We ran r2SCAN+rVV10 on orthorhombic Ag₃TaTe₂Se₂ (Cmm2, no. 35) and found that its electron band mass is 1.10 m₀.